First-principles data

| crystal | symmetry | theory | result |
|---|---|---|---|
| Sc3Ag4Ga2 | C2/m, #12 | r²SCAN | Im ε_inter at ħω = 0.5 eV 70; Im ε_inter at ħω = 0.75 eV 41; Im ε_inter at ħω = 1 eV 31; Im ε_inter at ħω = 1.25 eV 24; Im ε_inter at ħω = 1.5 eV 18; Im ε_inter at ħω = 2 eV 13 |
| Ca3In2Sn4 | C2/m | r²SCAN | occupation n_5p per Sn atom 3.3; occupied Sn 5p band center relative to the Fermi level -2.52 eV |
| K2Pb2S3 | I213, #199 | r2SCAN+rVV10 | convex hull distance ΔE_hull 44 meV atom⁻¹; cohesion energy 3.42 eV per atom; calculated density 4.69 g/cm3; ΔHf (incl. SOC) -0.899 eV per atom |
| Ba2YCu4O8 | Cmmm | r²SCAN | occupation n_2p per O atom 5.1; occupied O 2p band center relative to the Fermi level -3.17 eV |
| Ir2VGa | I4/mmm, #139 | r²SCAN | N(EF) including spin-orbit coupling 0.59 per eV per atom |
| Pd8Cu | I4/mmm, #139 | r²SCAN | L* 87; CIELAB a* 1; colour coordinate b* 2; CIE 1976 a,b chroma 3 |
| TlLaMgTe3 | Cmcm | r2SCAN+rVV10 | theoretical band-gap energy 1.90 eV |
| Li4Y3ScTe8 | R-3m, #166 | r2SCAN+rVV10 | convex hull distance ΔE_hull 10 meV atom⁻¹; cohesion energy 4.22 eV per atom; calculated density 5.08 g/cm3; ΔHf (incl. SOC) -1.480 eV per atom |
| SrCuMg(PO4)2 | P-1, #2 | r²SCAN | shear modulus μ 52.4 GPa; E 133 GPa; Poisson coefficient 0.27; calculated density 4.03 g/cm3; bulk modulus under hydrostatic loading 92.8 GPa; universal elastic anisotropy index 0.36 |
| GeNF | Cmc21 | r2SCAN+rVV10 | electric field gradient (EFG) Vzz at germanium nuclei 5.92 ×10²¹ V/m²; Ge quadrupolar asymmetry parameter ηQ 0.51; modulus of the germanium nuclear quadrupole coupling e²Qq/h 28.1 MHz; highest NQR transition frequency for Ge 4.58 MHz; electric field gradient (EFG) Vzz at nitrogen nuclei -9.20 ×10²¹ V/m²; N quadrupolar asymmetry parameter ηQ 0.01 |
| C4H12AlN | P21/c, #14 | r2SCAN+rVV10 | valence-band separation Ev1 − Ev2 0.00 eV |
| C5H5NICl | P21/m | r2SCAN with spin–orbit coupling | spin-orbit-induced spin splitting in the valence band 0.00 meV; α (VB spin splitting) 0.00 eV Å; magnitude of the conduction-band spin splitting 0.00 meV; SOC-induced spin-splitting parameter α (conduction band) 0.00 eV Å |
| ScMn2B6 | Immm, #71 | r²SCAN | modulus of the manganese nuclear quadrupole coupling e²Qq/h 21.9 MHz; highest NQR transition frequency for Mn 6.08 MHz |
| KCoTeO6 | P312, #149 | r2SCAN+U | occupation n_3p per K atom 6.0; occupied K 3p band centre relative to the VBM -10.46 eV; occupation n_3d per Co atom 6.8; occupied Co 3d band centre relative to the VBM -4.34 eV; occupation n_5s per Te atom 0.7; occupied Te 5s band centre relative to the VBM -8.96 eV |
| Ba2ZnIn3 | Cm, #8 | r²SCAN | elastic constant C46 4.8 GPa |
| Ta5Zn | P4/mmm, #123 | r²SCAN | Ta 5d contribution to N(EF) in states per eV per Ta atom 0.87; Zn 3d contribution to N(EF) in states per eV per Zn atom 0.024 |
| Ta9VO25 | I-4, #82 | GW (G₀W₀@r2SCAN) | theoretical band-gap energy 4.41 eV |
| CaRuPtSi2 | I-4m2, #119 | r²SCAN | N(EF) including spin-orbit coupling 0.28 per eV per atom; E_coh with spin-orbit coupling 5.47 eV per atom |
| Y3InO | C2/c, #15 | r²SCAN | Im ε_inter at ħω = 0.5 eV 44; Im ε_inter at ħω = 0.75 eV 32; Im ε_inter at ħω = 1 eV 28; Im ε_inter at ħω = 1.25 eV 17; Im ε_inter at ħω = 1.5 eV 17; Im ε_inter at ħω = 2 eV 13 |
| ThGa2 | I41/amd | r²SCAN | mean ε2 over 800–2500 nm (interband only, no Drude term) 37 |
| TlGaP2S7 | C2, #5 | r²SCAN | convex hull distance ΔE_hull 38 meV atom⁻¹; cohesion energy 3.38 eV per atom; calculated density 3.52 g/cm3; ΔHf (incl. SOC) -0.418 eV per atom |
| Mn7SnN2 | P4/mmm, #123 | r²SCAN | shear modulus μ 65.7 GPa; E 162 GPa; Poisson coefficient 0.24; calculated density 6.71 g/cm3; bulk modulus under hydrostatic loading 102 GPa; universal elastic anisotropy index 0.07 |
| Ba4Ag6F19 | I23, #197 | HSE | theoretical band gap in one spin channel 5.72 eV |
| CrPd6Te | P4/mmm | r²SCAN | intraband plasma frequency 2.60 eV; rms electron group velocity at EF 2.01 ×10⁵ m/s; bulk resistivity × electron mean free path 17.2 ×10⁻¹⁶ Ω m²; smallest intraband plasma frequency 2.51 eV; maximum plasma energy ħω_p 2.64 eV; electrical resistivity times electron mean free path (ρ·λ) for transport along the best axis 16.7 ×10⁻¹⁶ Ω m² |